[r2SCAN] BaCd2BeO4 in I-42m, no. 121, (1 0 3) facet: surface energy per unit area = 0.8 J/m^2
[r2SCAN] Rb3W2Si2N8 in P-4m2, no. 115, (1 0 0) facet: surface energy per unit area = 1.1 J/m^2
[r²SCAN+U+rVV10] CaTi4O8 in P-1, no. 2, (0 0 1) facet (remark: may be polar): surface energy per unit area = 0.9 J/m^2
[r²SCAN+U+rVV10] Sr3CuNb2O9 in C2/m, no. 12, (0 0 1) facet: surface energy per unit area = 1.2 J/m^2
[PBEsol] RbNi2P4 in I4/mmm, no. 139, (1 1 0) facet, spin-restricted: surface energy per unit area = 0.6 J/m^2
[r2SCAN] zinc metagermanate in C2/c, no. 15, (1 0 0) facet: surface energy per unit area = 1.2 J/m^2
[r²SCAN+rVV10] ZnBe4Se5 in P2_1, no. 4, (1 0 1) facet: surface energy per unit area = 0.6 J/m^2
[r2SCAN] Zr2VAl3 in P6_3/mmc, no. 194, (10-11) facet: surface energy per unit area = 1.9 J/m^2
[r²SCAN+rVV10] Na5Bi6Te12 in P-3m1, (0001) surface: surface energy per unit area = 0.2 J/m^2
[r2SCAN] Ta2OsIr4Pd in P4/mmm, no. 123, (1 1 3) facet: surface energy per unit area = 3.0 J/m^2
[r2SCAN] Sc2HfTaRu4 in R-3m, (11-23) surface: surface energy per unit area = 2.7 J/m^2
[r2SCAN] BaSrCu4O4 in I-4m2, no. 119, (1 0 3) facet: surface energy per unit area = 0.8 J/m^2